Simulation summary

PBEsol gives Ti5Ir6Al [Immm, No. 71] a bulk modulus of 249 GPa.
r2SCAN gives Hf5MoIr4 [P4/mmm] a bulk modulus of 207 GPa.
PBEsol gives CeZnGe [P63/mmc, No. 194] a bulk modulus of 78 GPa.
PET-OMat-S (machine-learned potential) predicts that W3MoCu2Al10 [P4/mmm] has a bulk modulus of 146 GPa.
PET-OMat-S (machine-learned potential) predicts that IrAgZnGa [F-43m] has a bulk modulus of 142 GPa.
PBEsol gives CaGaAsO [P63mc, No. 186] a bulk modulus of 67 GPa.
PBEsol gives Ti2NiF9 [P-3m1, No. 164] a bulk modulus of 87 GPa.
r2SCAN predicts that VMnCoGe [P4mm] has a bulk modulus of 235 GPa.
HSE06 gives 9R-ZnS [R3m] a bulk modulus of 75 GPa. Measurements on ZnS (zincblende, F-43m) find a bulk modulus of 77 GPa (low-temperature limit).
EAM (force field) gives CoAg [P21/m, No. 11] (remark: doubtful) a bulk modulus of 138 GPa.
HSE12 predicts that TaMnPd6 [P4/mmm] (at 10 GPa) has a bulk modulus of 231 GPa.
WC gives CsK2Au3Sb2 [R-3m, No. 166] a bulk modulus of 22 GPa.
SevenNet-0 (machine-learned potential) predicts that SiGe [Pnnm, No. 58] has a bulk modulus of 70 GPa.
SevenNet-0 (machine-learned potential) predicts that MgTaRh2 [P4/mmm, No. 123] (remark: doubtful: it relaxed to a cell whose proportions differ from the given one's by over 8%) has a bulk modulus of 113 GPa.
PET-OMat-S (machine-learned potential) predicts that Ti3Co4Rh [R-3m, No. 166] has a bulk modulus of 181 GPa.
PBEsol+D3(BJ) predicts that Cs2AuAs [Cmcm, No. 63] (remark: doubtful: it relaxed to a cell whose proportions differ from the given one's by over 8%) has a bulk modulus of 30 GPa.
MACE-MPA-0 (machine-learned potential) predicts that NiCuAl [Imma, No. 74] has a bulk modulus of 122 GPa.
PBEsol gives BaZrO3 (barium zirconium oxide) [R-3, No. 148] a bulk modulus of 106 GPa.
HSEsol gives HfZrO4 (hafnium zirconate) [Pm, No. 6] a bulk modulus of 258 GPa.
PET-OMat-S (machine-learned potential) gives NiMn2TiO6 [R3] a bulk modulus of 163 GPa.
PET-MAD-S 1.6 (machine-learned potential) predicts that CaPt2AlSn [P4/nmm, No. 129] has a bulk modulus of 79 GPa.
r2SCAN predicts that Hf8Si [I4/mmm, No. 139] has a bulk modulus of 110 GPa.
PBEsol gives MgLi2TiS4 [I-42m, No. 121] a bulk modulus of 41 GPa.
MACE-MPA-0 (machine-learned potential) predicts that Mn2Rh3Ge [P-3m1] (at 6 GPa) has a bulk modulus of 238 GPa.
PET-MAD-S 1.6 (machine-learned potential) predicts that NbC (columbium carbide) [P-6m2, No. 187] has a bulk modulus of 227 GPa. When NbC (Fm-3m) is measured, the bulk modulus is 300 GPa (ultrasonic).
HSE06 gives BaCuGa2 [Cmcm, No. 63] a bulk modulus of 47 GPa.
PET-MAD-S 1.6 (machine-learned potential) gives SnPb14Si [R3m, No. 160] a bulk modulus of 33 GPa.
r2SCAN predicts that Ni9ZnBi2 [P4/mmm] (on the lattice of Ni9ZnSb2) has a bulk modulus of 217 GPa.
r2SCAN gives La2Zn2Cu [C2/m] a bulk modulus of 52 GPa.
PBEsol gives In2Al4As3Sb3 [P3m1, No. 156] a bulk modulus of 56 GPa.
r2SCAN predicts that CdSbTe2Cl [C2/m, No. 12] has a bulk modulus of 24 GPa.
LDA gives LiNbRuSi [F-43m] a bulk modulus of 202 GPa.